Calculated properties

rutile TiO2 in P42/mnm, Mo on Ti's site, charge +2, atom: Ti with 6 O at 1.87 to 2.12 Å, 3.6 Å from the defect / HSE06 ΔSCF on r²SCAN geometries (remark: such values missed their lab check, which had only other elements) / Ti 2p binding energy shift with respect to the pristine bulk: -0.09 eV
TiN(111)/orthorhombic Hf0.5Zr0.5O2/TiN(111) stack with 5.6 additional O atoms per nm², Ti atom (bonded to 3 N at 2.03 to 2.08 Å, 1 O at 2.37 Å and 1 Si at 2.54 Å; bonded to the added Si; in the electrode's outer plane that the polarization points towards) at Si on Hf's site (2.0 Å into the orthorhombic Hf0.5Zr0.5O2 from the electrode's outer plane that the polarization points towards) in a stack / r²SCAN ΔSCF (remark: atoms' shifts narrowly missed their lab check; one small model of the interface; the oxide has a head-to-head domain wall; includes a wider rearrangement of the stack; atoms move off their sites) / Ti 2p binding energy shift with respect to the same atom without the defect: -0.49 eV
monoclinic zirconium(IV) oxide in P2_1/c, (V_O–Ti_Zr) defect complex, charge +2, on the O site with 3 Zr at 2.05 to 2.16 Å, atom: Ti with 6 O at 1.89 to 2.27 Å, part of the defect / r²SCAN ΔSCF (remark: such values missed their lab check, which had only other elements) / Ti 2p core-level binding energy shift relative to substitutional Ti on the Zr site in charge state 0: 0.33 eV / initial-state component of the Ti 2p XPS chemical shift, referenced to titanium substituting for zirconium in the 0 charge state: 0.25 eV / Ti 2p XPS shift due to final-state effects (referenced to titanium substituting for zirconium in the 0 charge state): 0.08 eV
4H-carborundum, (Ti_Si–Ga_Si) defect complex, 4H polytype, charge -1, on the Si site with 4 C at 1.89 to 1.90 Å and the Si site with 4 C at 1.88 to 1.89 Å, atom: Ti with 4 C at 1.97 to 2.02 Å, part of the defect / PBEsol ΔSCF on r²SCAN geometries (remark: such values missed their lab check, which had only other elements) / Ti 2p core-level binding energy shift relative to substitutional Ti on the Si site in charge state 0: -0.54 eV